## Pd$_2$Li$_5$ (No. 127)
r2SCAN+rVV10 results
max. eigenvalue of the ω$_p$ tensor: 7.84 eV
plasma frequency anisotropy (ω$_p$,max − ω$_p$,min): 4.28 eV